| Crystal | Symmetry | Functional | Calculated smallest direct gap [eV] |
|---|---|---|---|
| Na<sub>2</sub>ZrSiO<sub>5</sub> | P2<sub>1</sub>/c, No. 14 | r2SCAN | 4.71 |